First-principles data

HSE gives ZnIn [No. 194] an electronic density of states near the Fermi level (within about 0.2 eV) of 0.286 states/eV per atom and an average electron speed at the Fermi level of 13.34 10⁵ m/s.

r²SCAN predicts that TiMoSi₄ [No. 22] has an electronic density of states near the Fermi level (within about 0.2 eV) of 0.302 states/eV per atom, a direction-averaged Drude plasma frequency of 3.216 eV and a mean ρ0 × λ over crystal directions of 22.22 10⁻¹⁶ Ω m².

r²SCAN gives ordered Hf₀.₅Zr₀.₅Co₂ [No. 216] an electronic density of states near the Fermi level (within about 0.2 eV) of 1.261 states/eV per atom.

GGA-PBEsol gives AgAuSn [No. 166] an electronic density of states near the Fermi level (within about 0.2 eV) of 0.298 states/eV per atom, a direction-averaged Drude plasma frequency of 5.658 eV, an intraband plasma frequency ωp (E ∥ ab) of 6.100 eV, a Drude ħω_p (c-axis component) of 4.649 eV, a mean ρ0 × λ over crystal directions of 14.93 10⁻¹⁶ Ω m² and a basal-plane ρλ of 12.88 10⁻¹⁶ Ω m².

DFT-LDA gives ordered W₀.₂Mo₀.₈C [No. 187] an electronic density of states near the Fermi level (within about 0.2 eV) of 0.204 states/eV per atom.

DFT-LDA gives CrMn2Pt [P4/mmm] (remark: doubtful) an electronic density of states near the Fermi level (within about 0.2 eV) of 0.934 states/eV per atom, an average electron speed at the Fermi level of 3.420 10⁵ m/s, a spin polarization P close to the Fermi level of -21.62 % and a maximum atom-resolved spin moment of 1.409 μ_B.

GGA-PBEsol predicts that BaCaPdCd [No. 160] has an electronic density of states near the Fermi level (within about 0.2 eV) of 0.670 states/eV per atom, an average electron speed at the Fermi level of 3.789 10⁵ m/s, a G_Hill of 5.90 GPa, a polycrystalline Young's modulus (Hill) of 16.50 GPa, a C11 of 45.10 GPa and a C12 of 40.29 GPa.

r²SCAN gives Y₂LuAlO [No. 123] (at 5 GPa) an electronic density of states near the Fermi level (within about 0.2 eV) of 0.552 states/eV per atom.

r2SCAN+rVV10 predicts that CrSeTe [No. 156] has an electronic density of states near the Fermi level (within about 0.2 eV) of 0.432 states/eV per atom, an average electron speed at the Fermi level of 5.379 10⁵ m/s, a spin polarization P close to the Fermi level of 39.06 % and a maximum atom-resolved spin moment of 2.869 μ_B.

SCAN gives SrPtCu₄ [No. 187] an electronic density of states near the Fermi level (within about 0.2 eV) of 0.265 states/eV per atom.

DFT-LDA predicts that TaNbNi [Ima2] has an electronic density of states near the Fermi level (within about 0.2 eV) of 1.127 states/eV per atom.

mBEEF predicts that TiNb2Mo3 [Cmmm] has an electronic density of states near the Fermi level (within about 0.2 eV) of 0.865 states/eV per atom.

r2SCAN-L gives Cu₂Si [No. 225] (lattice fixed to that of Cu₂Ge) an electronic density of states near the Fermi level (within about 0.2 eV) of 0.407 states/eV per atom and an average electron speed at the Fermi level of 9.926 10⁵ m/s.

r2SCAN+SOC predicts that Ba₂MgIn₃ [No. 8] (under biaxial strain of -0.75% in the (001) plane) has an electronic density of states near the Fermi level (within about 0.2 eV) of 0.479 states/eV per atom.

WC gives Mo3Rh [Pm-3n] (on the lattice of Nb3Rh) an electronic density of states near the Fermi level (within about 0.2 eV) of 1.535 states/eV per atom.

GGA-PBEsol predicts that TaNi2Al [Fm-3m] (+0.5% biaxial strain in the (001) plane) has an electronic density of states near the Fermi level (within about 0.2 eV) of 0.583 states/eV per atom, an average electron speed at the Fermi level of 3.610 10⁵ m/s, an elastic strain energy of 0.275 meV/atom and a mean in-plane stress (negative in compression) of 0.734 GPa.

r²SCAN gives VMoN₂ [No. 38] an electronic density of states near the Fermi level (within about 0.2 eV) of 0.480 states/eV per atom.

r2SCAN+SOC gives LuAu₄Sn [No. 191] an electronic density of states near the Fermi level (within about 0.2 eV) of 0.383 states/eV per atom.

GGA-PBEsol gives NbS [No. 187] an electronic density of states near the Fermi level (within about 0.2 eV) of 0.594 states/eV per atom, an average electron speed at the Fermi level of 5.852 10⁵ m/s, a direction-averaged Drude plasma frequency of 6.217 eV, an intraband plasma frequency ωp (E ∥ ab) of 5.625 eV, a Drude ħω_p (c-axis component) of 7.257 eV and a mean ρ0 × λ over crystal directions of 7.957 10⁻¹⁶ Ω m².

BEEF-vdW predicts that BaCaIrAgN [Imma] (-0.5% biaxial strain in the (001) plane) has an electronic density of states near the Fermi level (within about 0.2 eV) of 0.444 states/eV per atom, an elastic strain energy of 0.666 meV/atom and a mean in-plane stress (negative in compression) of -0.911 GPa.

GGA-PBEsol predicts that LiScIrAs [F-43m] has an electronic density of states near the Fermi level (within about 0.2 eV) of 0.076 states/eV per atom, a G_Hill of 56.04 GPa, a polycrystalline Young's modulus (Hill) of 147.3 GPa, a C11 of 173.2 GPa, a C12 of 111.9 GPa and a C44 of 83.89 GPa.

AM05 predicts that VIr₂Zn [No. 123] (under biaxial strain of +2% in the (001) plane) has an electronic density of states near the Fermi level (within about 0.2 eV) of 0.772 states/eV per atom, an average electron speed at the Fermi level of 4.748 10⁵ m/s and a mean in-plane stress (negative in compression) of 5.179 GPa.

HSEsol+SOC predicts that Ti₃InC [No. 65] has an electronic density of states near the Fermi level (within about 0.2 eV) of 0.383 states/eV per atom.

LAK predicts that Zr₃CN [No. 155] has an electronic density of states near the Fermi level (within about 0.2 eV) of 0.715 states/eV per atom.